Computed values

When hexagonal Mg₃BN₃ (+1.5% uniaxial deformation along [11̄00]) is calculated with r²SCAN, the mean ε_trans is -0.448 %. We ran PET-MAD-S 1.6 (machine-learned potential) on ordered Sr₀.₅Ca₂.₅Ga₂As₄ (C2) and found that its volume per atom is 24.8 Å³/atom.